Computed values

transition-state theory on r²SCAN+rVV10 with PBEsol's prefactor run on a single Ag adatom at a close-packed step of Nb(110) (remark: this method missed its lab check on barriers; the program warned about an electronic state; the slab's magnetism may be an artefact; the prefactor is assumed, and may be tenfold off) finished: exchange-mediated step-descent rate per path, 25 °C = 4e-05 s⁻¹, exchange-mediated step-descent rate per path, 100 °C = 0.080 s⁻¹, exchange-mediated step-descent rate per path, 250 °C = 460 s⁻¹, exchange-mediated step-descent rate per path, 400 °C = 56000 s⁻¹
G0W0@ωB97X-D3(BJ)//ωB97X-D3(BJ) run on gaseous SiCl3(dmae), name: trichloro(2-dimethylaminoethoxy)silane finished: EB of occupied level 7 (numbered from the HOMO, degenerate levels grouped) = 12.5 eV, EB of occupied level 8 (numbered from the HOMO, degenerate levels grouped) = 12.7 eV, EB of occupied level 9 (numbered from the HOMO, degenerate levels grouped) = 13.1 eV, EB of occupied level 10 (numbered from the HOMO, degenerate levels grouped) = 13.4 eV, EB of occupied level 11 (numbered from the HOMO, degenerate levels grouped) = 13.5 eV, EB of occupied level 12 (numbered from the HOMO, degenerate levels grouped) = 14.3 eV
ωB97M-V//ωB97X-D3(BJ) run on prereaction complex for the insertion SiH(CH3)3(g) + GeH2(g) → CH3GeH2SiH(CH3)CH3(g), singlet (remark: not checked against measurements) finished: H − H(separated reactants) at 298 K = -51.5 kJ mol⁻¹
optB88-vdW//rev-vdW-DF2 run on the reaction Ni(CH3)Cl* + H* → NiCl* + CH4* on Al-terminated NiAl(100) (remark: the same calculation in rev-vdW-DF2 missed its lab check) finished: activation barrier from reactants adsorbed at infinite separation = 1.18 eV
PBEsol on HSE06 geometries run on orthorhombic hafnium oxide (#29), substitutional fluorine impurity at the oxygen site neighboring a substitutional nitrogen impurity at the oxygen site, charge +1, spin 1/2, on the O site with 3 Hf at a mean 2.10 Å and the O site with 3 Hf at a mean 2.10 Å, about C1 symmetry, nucleus: Hf with 6 O at 2.03 to 2.28 Å and 1 N at 2.20 Å, 2.2 Å from the atom with the most spin (remark: the electron may be partly the host's own) finished: N↑ − N↓ in the atom's Voronoi cell = -0.004 electrons
r²SCAN+rVV10 run on N2H4 adsorbed on Ge(100)-(2×1), with one OH and one H on each dimer, and every OH on the same side of the row, coverage 0.78 per nm², intact finished: net QTAIM charge of the adsorbate = 0.05 e, ΔE_vac on adsorption = -0.32 eV
HSE06 hybrid DFT run on near-interface V_O in a ZrO2/SiO2/Si(001) heterostructure, 1.7 Å into the amorphous SiO2 from interface 3, the second interface of SiO2 with ZrO2, at a site bonded to 2 Si, Fermi level at the VBM of Si, against O2 molecules (remark: one site in one model; not checked against measurements) finished: formation energy (q = +1) = 6.67 eV, formation energy (q = 0) = 5.78 eV
optB88-vdW on rev-vdW-DF2 geometries run on bare Ag(111) substrate, ordered monolayer of the phosphonic acid C12H24F3O3P (R-PO(OH)2 → RPO3H* + ½ H2, R = 12,12,12-trifluorododecyl), 4.63 molecules per nm², 1 per cell (remark: this kind of calculation missed its lab check; such changes were mostly too negative; noisy by about 0.05 eV) finished: work-function modification Δϕ due to the coating = 0.78 eV
TASK on r²SCAN geometries run on In2O3 (Ia-3) with I on 1.04% of the O sites (4.8×10²⁰ cm⁻³), periodic array of neutral dopants, at the undoped r2SCAN lattice, no spin-orbit coupling (remark: not checked against measurements) finished: free-electron-to-donor ratio n/ND = 1
G0W0@ωB97X-D3(BJ)//ωB97X-D3(BJ) run on gaseous TiCl3(O2CH), name: trichloro(formato)titanium (remark: not checked against measurements) finished: EB of occupied level 7 (numbered from the HOMO, degenerate levels grouped) = 13.1 eV, EB of occupied level 8 (numbered from the HOMO, degenerate levels grouped) = 13.4 eV, EB of occupied level 9 (numbered from the HOMO, degenerate levels grouped) = 13.5 eV, EB of occupied level 10 (numbered from the HOMO, degenerate levels grouped) = 14.0 eV, EB of occupied level 11 (numbered from the HOMO, degenerate levels grouped) = 16.7 eV, EB of occupied level 12 (numbered from the HOMO, degenerate levels grouped) = 17.5 eV
HSE06 hybrid DFT run on 2H-molybdenum ditelluride, ruthenium interstitial defect (remark: a lower state may be missing; unreliable, as a larger cell changes the relaxation energy greatly; this method missed its lab check on levels) finished: relaxation energy E_rel (hole capture, initial charge -1) = 0.36 eV, average phonon energy for hole capture in charge state -1 = 22 meV
rev-vdW-DF2 run on O2 adsorbed on PF3-precovered Rh(111) with 3.0 PF3 per nm², 1.01 nm² cell (remark: this method missed its lab check on clean surfaces) finished: binding energy to the surface (negative if bound) = -1.69 eV
r2SCAN meta-GGA run on zinc selenide, substitutional lithium impurity at the zinc site neighboring a selenium vacancy defect, in its lowest form at each charge (remark: not checked against measurements) finished: lowest principal elastic dipole moment at charge -1 and EF = Ev (positive sign: defect expands the lattice) = -12.0 eV, elastic dipole tensor, middle principal component, q = -1, EF at VBM, positive if the defect expands the lattice = -6.8 eV, largest principal value of the elastic dipole tensor in charge state -1 with the Fermi level at the VBM (positive for lattice expansion) = -5.2 eV
DFT-LDA run on bilayer of GaSe-type GaInSe2 (Se-Ga-In-Se from the bottom) on SnSe2 in AbC CaaC stacking, sites lettered from the bottom, anions in capitals, strained to a common lattice (remark: not checked against measurements) finished: energy relative to AbC AbbA stacking = 89.39 meV per unit cell, distance from the top atomic plane of the lower layer to the bottom atomic plane of the upper layer = 3.748 Å, dipole potential step (upper vacuum relative to lower vacuum) = -200.1 mV
rev-vdW-DF2 run on clean TiO2 anatase (101), ordered monolayer of the phosphonic acid C11H23O3P (R-PO(OH)2 → RPO3H* + H*, R = undec-10-enyl, H* on a surface anion), 2.58 molecules per nm², 1 per cell finished: number of gauche defects in the chains = 0 per cell, avg. no. of bonds to substrate = 2 per molecule, mean molecule–substrate oxygen–titanium bond distance = 2.04 Å
r²SCAN on HSE06 geometries run on 4H-SiC (P63mc), S on C's site next to vanadium (V, which isn't a vacancy) on Si's site, 4H polytype, charge +1, spin 1, on the quasi-cubic site of C and the quasi-cubic site of Si, about C3v symmetry, nucleus: Si with 4 C at 1.84 to 1.90 Å, 3.16 Å from the atom with the most spin, mean of 6 alike (remark: the isotropic part lacks core polarization) finished: isotropic ²⁹Si hyperfine parameter A_iso = -7.16 MHz, ²⁹Si anisotropic hyperfine parameter b (with A∥ = a + 2b) = -0.55 MHz
optB88-vdW on rev-vdW-DF2 geometries run on bare Ru(0001) substrate, ordered monolayer of the alcohol C10H5F17O (R-OH → RO* + ½ H2, R = 1H,1H,2H,2H-perfluorodecyl), 3.17 molecules per nm², 2 per cell (remark: not checked against measurements) finished: energy change per molecule on reaction of the gas with the uncoated surface (negative if energy is released) = -1.88 eV
PBEsol on HSE06 geometries run on gallium phosphide, substitutional tellurium impurity at the phosphorus site neighboring a hydrogen interstitial defect, charge +1, spin 1/2, about Cs symmetry, nucleus: H with 1 P at 1.50 Å, part of the defect, 4.13 Å from the atom with the most spin (remark: this charge is never the stable one) finished: ¹H Fermi contact coupling = 327 MHz, ¹H anisotropic hyperfine constant b (A∥ = a + 2b) = 1.42 MHz, N↑ − N↓ in the atom's Voronoi cell = 0.179 electrons
PBEsol on HSE06 geometries run on beta-gallium oxide (#12), substitutional titanium impurity at the gallium site neighboring an oxygen interstitial, charge 0, spin 1/2, on the Ga site with 6 O at a mean 2.00 Å, about C1 symmetry, nucleus: Ga with 4 O at 1.83 to 1.90 Å, 2.38 Å from the atom with the most spin (remark: this charge is never the stable one) finished: ⁶⁹Ga nuclear quadrupole coupling eQV_zz/h = 24.0 MHz, N↑ − N↓ in the atom's Voronoi cell = -0.003 electrons
HSE06 ΔSCF on r²SCAN geometries run on amorphous Ga-Zn oxide (Ga:Zn = 5:1), Ga atom (neighbours O at 1.83, 1.85 and 1.86 Å; H at 1.56 Å; nearest metal Ga at 2.87 Å; 1.56 Å from the defect) at an O vacancy holding one H (charge +1; as H on metal; the missing O was bonded to 2 Ga and 1 Zn; nearest metals Ga at 1.6 Å, Zn at 2.3 Å, Ga at 2.8 Å, Ga at 2.8 Å and Ga at 3.2 Å) (remark: not checked against measurements; a learned potential made the glass; without the cell's charged background, about 0.2 eV higher per unit of positive charge) finished: Ga 2p XPS binding energy shift vs. the mean over Ga atoms in the defect-free film = -0.21 eV
r²SCAN+rVV10 on rev-vdW-DF2 geometries run on pristine (100) face of TiN, ordered monolayer of the carboxylic acid C13H23F3O2 (R-COOH → RCOO* + ½ H2, R = 12,12,12-trifluorododecyl), 3.74 molecules per nm², 1 per cell (remark: this kind of calculation missed its lab check; such changes were mostly too negative) finished: work-function modification Δϕ due to the coating = 1.08 eV
HSE06 on r²SCAN geometries run on amorphous In-Ga-Zn-O (In:Ga:Zn = 5:1:6), O atom (neighbours Zn at 1.97 Å (which has 5 O), In at 2.20 Å (6 O), In at 2.27 Å (4 O), In at 2.28 Å (5 O); 3.11 Å from the defect) at an O vacancy holding one H (charge 0; as H on metal; the missing O was bonded to 2 In and 2 Zn; nearest metals Zn at 1.9 Å, In at 2.0 Å, In at 2.0 Å, Zn at 2.3 Å and Zn at 3.1 Å) (remark: a learned potential made the glass; it may ionize in a larger cell; this form is never the stable one in HSE06) finished: spin-up minus spin-down s-electron count in the atomic PAW sphere = 0.009 electrons, p spin population ρp inside the atom's PAW sphere = 0.090 electrons
r²SCAN ΔSCF on r²SCAN+rVV10 geometries run on adsorbate-free Ir(111), C atom (in C8H13Pt; bonded to H, 2 C and Pt; one of 2 alike) of the adsorbed product of the step Pt(MeCp)Me3 → Pt(MeCp)Me2* + Me*, coverage 0.98 per nm² (remark: not checked against measurements; the product may have lower forms) finished: core-level C 1s binding-energy shift (relative to C bonded to H, 2 C and Pt in gaseous Pt(MeCp)Me3, C-C 1.43 Å, C-Pt 2.33 Å, after adding the adsorbate-free surface's work function) = -0.35 eV, initial-state part of the C 1s shift (relative to C bonded to H, 2 C and Pt in gaseous Pt(MeCp)Me3, C-C 1.43 Å, C-Pt 2.33 Å, after adding the adsorbate-free surface's work function) = 1.77 eV, final-state (screening) part of the C 1s shift (relative to C bonded to H, 2 C and Pt in gaseous Pt(MeCp)Me3, C-C 1.43 Å, C-Pt 2.33 Å, after adding the adsorbate-free surface's work function) = -2.12 eV
rev-vdW-DF2 run on SiH3SiH2 adsorbed on Ru/Si-terminated CsCl-type RuSi(110) precovered with 14.4 F per nm², 0.97 nm² cell (remark: the surface itself rearranges; the layer rearranges into a lower form than its reference; an adsorbed state may be short-lived; the search may have missed a lower arrangement of the layer; may include a further rebuilding of the surface; the layer is metastable) finished: nearest surface Ru distance from adsorbate Si = 2.44 Å, minimum Si(ads)-Si(surf) bond distance = 2.89 Å, nearest surface Ru distance from adsorbate H = 1.66 Å, maximum Si-H bond length within the adsorbate = 1.82 Å, Si–Si bond distance in the adsorbate = 2.37 Å
PBE0-D3(BJ)//ωB97X-D3(BJ) run on the gas-phase dissociative electron attachment e⁻ + MgCl(NEtMe) → Mg(NEtMe) + Cl⁻ (remark: not checked against measurements) finished: minimum energy thermochemically required for the reaction at 0 K = 1.23 eV
r²SCAN-D4/SMD//B3LYP-D4 run on the aqueous cleavage of the Si-O bond of Si(CH=CH2)(CH3)2-OSiH3 (a cluster model of a silylated oxide or low-k film) by H3PO4, 3 further explicit waters, etchant at 1 mol/L, direct path with no adduct (remark: this method missed its lab check; the change with temperature is unreliable) finished: log₁₀(k_TST/s⁻¹) per bond (80 °C, [etchant] = 1 M) = -2.9, log₁₀(k_TST/s⁻¹) per bond (160 °C, [etchant] = 1 M) = -1.8
RPBE on r²SCAN geometries run on trigonal ditungsten carbide (#162), diffusion of interstitial iridium (remark: not checked against measurements) finished: migration energy in the (001) plane = 1.23 eV, migration energy for three-dimensional diffusion = 2.21 eV, dissolution energy of Ir at the rate-limiting saddle point (reference: bulk iridium) = 6.08 eV
HSE06 hybrid DFT run on cubic InAl3P4 (#215), substitutional barium impurity at the indium site, an ordered alloy, with the pure elements as reservoirs (remark: not checked against measurements) finished: ΔHf (EF = E_VBM + Eg/2) = 1.74 eV, defect charge state q (EF at midgap) = -1 e, formation energy (charge +1, Fermi level at VBM) = 1.18 eV, formation energy (charge 0, Fermi level at VBM) = 1.96 eV, formation energy (charge -1, Fermi level at VBM) = 2.94 eV
HSE06 hybrid DFT run on O interstitial near the amorphous HfO2/amorphous InGa3Zn2O8 interface, 3.1 Å into the amorphous HfO2 from interface 1, bonded to 1 Hf + 2 O at charge +2, bonded to 4 Hf at charge -2, Fermi level at the VBM of amorphous InGa3Zn2O8, against O2 molecules (remark: one site in one model; the defect moves or rebonds away from this site; not checked against measurements) finished: formation energy (q = +1) = -1.02 eV, formation energy (q = 0) = 0.78 eV
rev-vdW-DF2 run on HF adsorbed on Al-terminated Al3Ti(110) precovered with 15.0 F per nm², 1.4 nm² cell (remark: the surface itself rearranges; the layer rearranges into a lower form than its reference; may include a further rebuilding of the surface) finished: F–H bond length in the adsorbate = 0.94 Å
rev-vdW-DF2 run on α-cristobalite SiO2(101) with 4.9 single silanols per nm², band of the Si-O stretch of OH bonded to Si (one mode per cell) at the reacting site before the step O-HfCl(OH)2* + H2O → O-Hf(OH)3* + HCl (earlier: HfCl4 binds at O-H and loses Cl as HCl, then H2O replaces the grafted group's Cl with OH, releasing HCl (twice)), 1.6 nm² cell (remark: such values missed their lab check in r2SCAN+rVV10) finished: harmonic vibrational wavenumber ν̃ = 923 cm-1
RPBE run on a single Sb adatom on Mo(100) (remark: not checked against measurements) finished: atomic adsorption energy with respect to the isolated atom (negative means binding) = -4.660 eV